Calculated properties

formula	symmetry	case	method	remark	result
GaN in the flat-layer P6_3/mmc-type hexagonal structure (planarity imposed), with Sr on 8.33% and Hf on 8.33% of cation sites	-	stress-free, one quasi-random Ga40Sr4Hf4N48 cell	r2SCAN+rVV10	-	V per cation 23.95 Å3; c/a axial ratio 1.387
Al(CH3)3 adsorbed on Al-terminated θ-CuAl2(001) precovered with 6.8 I per nm²	-	1.46 nm² cell	RPBE//rev-vdW-DF2	the same calculation in rev-vdW-DF2 missed its lab check on clean surfaces; the surface itself rearranges	adsorbate binding energy (negative = attractive) 0.14 eV
amorphous Ga-Zn oxide (Ga:Zn = 1:5)	-	O atom (bonded to 4 Zn; to 5 Zn without the defect; 1.77 Å from the defect) at interstitial H (charge +1; as a hydroxyl; nearest metals Zn at 2.5 Å, Zn at 2.5 Å, Zn at 2.6 Å, Zn at 2.8 Å and Zn at 2.9 Å)	DFT-r2SCAN	not checked against measurements; a learned potential made the glass; includes a lasting rearrangement of the glass; without the cell's charged background, about 0.2 eV higher per unit of positive charge; with the core hole its sign may differ	initial-state O 1s binding energy relative to the average for oxygen in the defect-free film -0.26 eV; initial-state O 1s core-level binding energy shift relative to the same atom in the defect-free structure 0.23 eV
ferroelectric orthorhombic HfO2	-	C atom occupying an O lattice site paired with a Mg atom occupying a Hf lattice site (CO–MgHf), charge +1, spin 1/2, on the O site with 3 Hf at a mean 2.10 Å, about C1 symmetry, nucleus: Hf with 7 O at 2.10 to 2.29 Å, 2.99 Å from the atom with the most spin	r2SCAN on HSE06 geometries	the electron may be partly the host's own; the isotropic part lacks core polarization	isotropic hyperfine coupling constant of ¹⁷⁷Hf 37.5 MHz; ¹⁷⁷Hf dipolar HFC A_dip (A∥ = A_iso + 2A_dip) 1.79 MHz
amorphous In-Ga-Zn oxide (In:Ga:Zn = 1:3:2)	-	O atom (bonded to 3 Ga; 3.88 Å from the defect) at interstitial H (charge -1; as H on metal; nearest metals Zn at 1.8 Å, In at 2.0 Å, Zn at 2.6 Å, Ga at 2.8 Å and Ga at 2.9 Å)	HSE06 on r2SCAN geometries	such values missed their lab check; a learned potential made the glass; usually not the lowest form at this charge	NQCC C_Q for ¹⁷O 5.14 MHz
reaction WCl6(g) + (CH3)3CNH2(g) → W(s) + CH3CCH(g) + HCN(g) + 6 HCl(g)	-	-	optB88-vdW//rev-vdW-DF2	this method missed its lab check, putting depositions too far uphill	ΔE_elec of reaction 6.95 eV; ΔrG at 200 °C, pi = 1 bar for every gas 1.89 eV; ΔrG at 300 °C, pi = 1 bar for every gas 1.00 eV; ΔrG at 400 °C, pi = 1 bar for every gas 0.11 eV
GaAs	F-43m, #216	interstitial H at the Ga-core 90° Lomer dislocation, Burgers vector 1/2⟨110⟩, line along ⟨110⟩, glide plane (001), core structure: 5/7 ring, one defect per 16.0 Å of line	DFT-r2SCAN	the crystal between the cell's cores is strongly sheared	H nearest-neighbour distance at the dislocation core (q = +1) 1.70 Å; q_Löwdin(H) at the dislocation core, defect charge q = +1 -0.09 e; distance of the lowest-energy site from the dislocation core centre, charge state +1 1.1 Å; excess Voronoi volume, in the undecorated dislocation core, of the lowest-energy site for defect charge +1 -0.5 %
clean α-Fe2O3(01-12) surface	-	reaction Fe(HCOO)3* + 3 H* (on O) → Fe vacancy holding 3 H + Fe(HCOO)3(g) at a top Fe atom (originally bonded to 5 O), 1.35 nm² cell	HSE06-D3(BJ)//r2SCAN+rVV10	not checked against measurements; a state may be metastable; the last uptake includes an O atom's return to its site	energy required for desorption of the etch product 4.33 eV
interfacial Hf in the Mo(110)/Ti-TiN(111) coincidence interface (Ti-terminated TiN)	-	most stable site, one solute atom per 0.98 nm², matched at 14:13 surface cells, rotated by 0.8°, TiN strained by 0.2% and -2.7%	DFT-r2SCAN	an idealized interface, with no sites tried inside the TiN	r_min(Hf–Mo) measured from the solute 2.72 Å; Hf solute charge from Bader analysis 1.17 e; Hirshfeld magnetic moment of the Hf solute 0.00 Bohr magnetons; atomic volume of the Hf solute (Voronoi) 16.3 Å3
α-quartz GeO2	P3121, #152	N atom occupying an O lattice site paired with interstitial H (N_O–H_i), charge 0, C1 symmetry, local vibrational mode: the 3rd highest of 3, a bend or wag of H across its bond to N, in a phonon gap	DFT-r2SCAN	its lab check passed, but had no case like this	harmonic wavenumber 684 cm-1; harmonic vibrational frequency with the defect's ¹⁴N replaced by ¹⁵N 677 cm-1
ScAl3	Pm-3m, #221	interstitial S diffusion, under 1 bar each of H2S and H2, as if the solution stayed dilute and no compound formed	r2SCAN+rVV10 + harmonic transition-state theory on rescaled r2SCAN geometries and vibrations	not checked against measurements	log₁₀ of the permeability Φ (atoms m⁻¹ s⁻¹) at 400 °C -2.3
β-Si3N4(0001) with 6.0 NH2 and 6.0 NH per nm²	-	intact adsorbed Hf(MeCp)2Me(OMe), coverage 0.67 per nm²	r2SCAN on r2SCAN+rVV10 geometries	-	change in the vacuum energy level from the adsorbate-free to the adsorbate-covered surface 0.41 eV
initially clean Al(110) with 2.2 O atoms added per nm²	-	recoil ejection of AlO from the surface, kick along the outward normal to the group AlO as a whole with ligands that it shared with its neighbours, which has 6 Al-Al, 1 Al-O and 2 O-Al bonds to the surface and whose Al lies 1.29 Å below the highest atom, 0.90 nm² cell at 0 K	DFT-r2SCAN	-	avg. Bader charge (bonded Al neighbors, pre-kick) 0.33 e; avg. Bader charge (bonded O neighbors, pre-kick) -1.77 e
a-In–Ga–Zn–O with cation ratio In:Ga:Zn = 3:2:1	-	Zn atom (bonded to 4 O; 3.29 Å from the defect) at an O vacancy holding one H (charge +1; as H on metal; the missing O was bonded to 1 In, 2 Ga and 1 Zn; nearest metals Ga at 1.8 Å, In at 2.0 Å, Ga at 2.6 Å, Zn at 3.1 Å and Ga at 3.2 Å)	DFT-r2SCAN	not checked against measurements; a learned potential made the glass; without the cell's charged background, about 0.2 eV higher per unit of positive charge; with the core hole its sign may differ	initial-state Zn 1s binding energy relative to the average for zinc in the defect-free film 0.13 eV; initial-state Zn 1s core-level binding energy shift relative to the same atom in the defect-free structure -0.08 eV
α-Al2O3	R-3c	C on Al's site next to Mg on Al's site, charge +1, spin 1/2, about C1 symmetry, nucleus: O with 2 Al at 1.82 to 1.91 Å and 1 Mg at 1.96 Å, with the most spin	DFT-HSE06	-	principal component of A(¹⁷O) with the smallest absolute value 77.2 MHz; ¹⁷O HFC principal value Aii (second largest in magnitude) 78.1 MHz; ¹⁷O HFC principal value Aii (greatest in magnitude) -297 MHz; core correction A1c to the ¹⁷O Fermi-contact hyperfine coupling 104 MHz
clean Ni(111) surface	-	Cl atom (in ClMoO2; bonded to Mo) of the adsorbed product of the step MoO2Cl2 → MoO2Cl* + Cl*, coverage 1.20 per nm²	RPBE ΔSCF on r2SCAN+rVV10 geometries	its lab check passed, but had no case like this; the product may have lower forms	BE(Cl 2p3/2) relative to the Fermi edge with single-line experimental calibration 198.46 eV